DFT results

Task: estimate the TASK result for 2H-tin(IV) sulfide (remark: doubtful).
Answer: hole effective mass (harmonic mean over directions) 0.725 m_e

Task: estimate the r2SCAN+rVV10 result for Pd3Fe(11-20) (R-3m, No. 166) (8.2 Å film).
Answer: WF 4.6 eV

Q: What does GGA-PBEsol give for Cu4Pt5 (I4/mmm, No. 139)?
A: The bulk modulus B_0 is 232 GPa.

Q: What does r²SCAN give for a neutral missing Ga atom (site 2 of 3) in AlGa3In4P8 (Pm, No. 6) (32-atom cell) (remark: doubtful: the moment doesn't fit the electron count, so bands are partly filled on this k-mesh)?
A: The total magnetization of the cell is 0.841 μB and the maximum site-projected spin moment is 0.145 μB.

Task: estimate the r2SCAN+SOC result for YRhPt2 (P4/mmm).
Answer: near-Fermi-level density of states (DOS, window half-width ≈ 0.4 eV) 0.815 states/eV per atom

Q: What does HSE give for the (100) surface of RbAuS2 (Cmcm) (5.7 Å film)?
A: The average nearest-neighbor distance is 2.555 Å, the geometric slab thickness excluding atomic radii is 2.979 Å and the shortest nearest-neighbor distance is 2.338 Å.

Task: estimate the HSE result for Zn2Cd3SeTe4 (R3m, No. 160).
Answer: calculated largest eigenvalue gap in the neighborhood of the Fermi level 1.358 eV and calculated HOMO-LUMO energy gap ΔE_HL 1.358 eV

Task: estimate the r²SCAN result for a Ti-for-Cu substitution in chalcopyrite copper gallium telluride (I-42d, No. 122) (1 in 8).
Answer: cell parameter a 6.086 Å, c lattice constant 12.12 Å, average distance from the impurity site to the 4 nearest atoms 2.731 Å and ΔV_atom/V_atom 2.694 %

Q: What does GGA-PBEsol give for K8Na3Tl13 (R-3m) (remark: doubtful: the average over energy may be far from the value at the Fermi level itself, and can even change the other way)?
A: The near-Fermi-level density of states (DOS, window half-width ≈ 0.4 eV) is 0.462 states/eV per atom.

Q: What does HSE give for the (11-20) surface of BaNiSn2 (R-3m) (6.5 Å film)?
A: The near-Fermi-level density of states (DOS, window half-width ≈ 0.2 eV) is 0.463 states/eV per atom.

Q: What does rev-vdW-DF2 give for Ga2Pd6Sc (C2/m, No. 12)?
A: The near-Fermi-level density of states (DOS, window half-width ≈ 0.2 eV) is 0.416 states/eV per atom.

Q: What does rVV10 give for an In-for-Se substitution (site 1 of 2) in selenium disulfide (SeS2) (P1, No. 1) (1 in 12) (remark: doubtful: the moment doesn't fit the electron count, so bands are partly filled on this k-mesh)?
A: The total magnetization of the cell is 0.512 μB and the maximum site-projected spin moment is 0.062 μB.

Task: estimate the r2SCAN+SOC result for the (110) surface of ZrPdAg (I4mm) (9.8 Å film).
Answer: WF 4.2 eV

Q: What does r²SCAN give for a Bi-for-Mg substitution in ilmenite magnesium metatitanate (1 in 8)?
A: The cell parameter a is 5.119 Å, the c lattice constant is 14.04 Å, the average distance from the impurity site to the 6 nearest atoms is 2.303 Å and the ΔV_atom/V_atom is 3.818 %.

Q: What does LDA give for NiZr2Si2(0 1 0) (C2/m, No. 12) (5.8 Å film)?
A: The WF is 4.3 eV.

Q: What does GGA-PBEsol give for FeZr3N (Cmcm, No. 63)?
A: The cell parameter a is 3.243 Å, the lattice parameter b is 11.11 Å and the c lattice constant is 8.653 Å.

Q: What does HSE give for magnesium hexafluorostannate (MgSnF6) (R-3, No. 148)?
A: The cell parameter a is 5.432 Å and the c lattice constant is 13.69 Å.
In experiments on MgSnF6 (R-3), a = 5.31, c = 13.58 Å (LiSbF6 type).

Q: What does GGA-PBEsol give for AlNiCa(0 1 0) (Pbcm, No. 57) (3.7 Å film)?
A: The near-Fermi-level density of states (DOS, window half-width ≈ 0.2 eV) is 0.678 states/eV per atom.

Q: What does rMS-RPBEl give for PdRu4Si5(1 1 0) (P4/mmm, No. 123) (8.3 Å film)?
A: The WF is 4.8 eV.

Q: What does r2SCAN+rVV10 give for Cu4AgCo (P4mm, No. 99)?
A: The magnetization M is 0.3 μB/atom.

Task: estimate the r²SCAN result for a Ta-for-Hf substitution in HfY2O5 (C2/c, No. 15) (1 in 4) (remark: doubtful).
Answer: substitution energy 3.2 eV

Q: What does HSE give for Au3Ag2In3 (P63/mcm)?
A: The near-Fermi-level density of states (DOS, window half-width ≈ 0.4 eV) is 0.230 states/eV per atom.

Q: What does MACE-MPA-0 (machine-learned potential) give for Ga2PtRhCa(1 0 0) (P4/nmm, No. 129) (4.2 Å film)?
A: The surface formation energy is 1.0 J/m2.

Task: estimate the SG4 result for the (101) surface of ScZr2Zn3 (P4/mmm) (12.4 Å film) (remark: doubtful: it includes the strain energy of another functional's geometry).
Answer: surface formation energy 1.9 J/m2

Task: estimate the LDA result for a Mo-for-vanadium substitution in L12 Pd3V (25% Mo) (remark: doubtful: the average over energy may be far from the value at the Fermi level itself, and can even change the other way).
Answer: near-Fermi-level density of states (DOS, window half-width ≈ 0.4 eV) 0.997 states/eV per atom and spin polarization near the Fermi level 65.85 %

Task: estimate the GGA-PBEsol result for an In-for-Co substitution in CoUBa2O6 (Fm-3m, No. 225) (1 in 4).
Answer: cell parameter a 8.350 Å, average distance from the impurity site to the 6 nearest atoms 2.103 Å and ΔV_atom/V_atom 2.959 %

Q: What does r²SCAN give for a Co-for-Mo substitution in Cr3Si-type AlMo3 (8.33% Co)?
A: The cell parameter a is 4.917 Å, the average distance from the impurity site to the 14 nearest atoms is 2.848 Å and the ΔV_atom/V_atom is -1.765 %.

Task: estimate the r²SCAN result for a neutral missing Ru atom in NiRu2Y3 (P4/mmm, No. 123) (24-atom cell, from the pure elements).
Answer: ΔE_f 0.6 eV

Q: What does HSE give for a neutral Nb vacancy (site 2 of 2) in TiNb4WC4 (P-1) (30-atom cell)?
A: The near-Fermi-level density of states (DOS, window half-width ≈ 0.4 eV) is 0.288 states/eV per atom.

Q: What does r2SCAN+D3(BJ)-ATM give for a Cl-for-S substitution in Na2HSI (P21/m, No. 11) (1 in 8)?
A: The total magnetization of the cell is 1 μB.

Task: estimate the r²SCAN result for orthorhombic LaTiO3 (Pnma).
Answer: near-Fermi-level density of states (DOS, window half-width ≈ 0.4 eV) 0.492 states/eV per atom

Q: What does r²SCAN give for PdTe5(1 0 0) (P2/m, No. 10) (15.3 Å film)?
A: The near-Fermi-level density of states (DOS, window half-width ≈ 0.2 eV) is 0.500 states/eV per atom.